| Crystal | Space group | Case | Functional | Remark | Result | experiment |
|---|---|---|---|---|---|---|
| TiHf2NbC2 | Pm | - | LDA | doubtful: it includes the strain energy of another functional's geometry | formation energy -0.63 eV/atom | - |
| Sr<sub>2</sub>CN<sub>2</sub>BrI | Cm | - | PET-MAD-S 1.6 (machine-learned potential) | - | formation energy -1.62 eV/atom | - |
| Ti3Fe3Ir3In2Ga | Imm2 | - | r2SCAN+rVV10 | - | energy of mixing from TiFeIrGa and TiFeIrIn in the F-43m structure 7.892 meV/atom | - |
| Cu2ZnSnSe3Te | Cm | -2.4% biaxial strain in the (001) plane | TM | - | density of states within about 0.2 eV of the Fermi level 0.048 states/eV per atom | - |
| Ca<sub>4</sub>SbTe<sub>2</sub>Cl | I4/mmm | - | GGA-PBEsol | doubtful | electron effective mass 0.36 m_e | - |
| In<sub>2</sub>Si<sub>2</sub>S<sub>3</sub>O<sub>3</sub> | P1 | under uniaxial strain of -2% in the [001] direction | r²SCAN | - | energy relative to the unstrained cell 2.086 meV/atom; uniaxial stress, positive in tension -1.947 GPa | - |
| half-Heusler titanium cobalt antimonide | F-43m | ε<sub>biax</sub> = +2.4% in the (001) plane | PET-OMAD-S (machine-learned potential) | - | volume 16.9 Å³/atom | - |
| rock salt indium phosphide | Fm-3m | (110) plane strained biaxially by +1%, remaining dimensions unchanged | LDA | - | theoretical band gap 0.00 eV | unstrained InP (sphalerite, F-43m): band gap 1.35 eV (at Γ) |
| Gd<sub>5</sub>YAg<sub>4</sub>Al<sub>2</sub> | I4/mmm | - | GGA-PBEsol | - | magnetic moment 3.00 μB/atom | - |
| ordered LiGaSe<sub>1.5</sub>Te<sub>0.5</sub> | C2 | - | PET-OMat-S (machine-learned potential) | without LO-TO splitting | highest zone-center phonon 329 cm-1 | - |
| Pt6Ge2S | P-62m | - | GGA-PBEsol | - | volume 15.2 Å³/atom | - |
| rhombohedral potassium niobate | - | - | LDA | - | electron effective mass 0.52 m_e | - |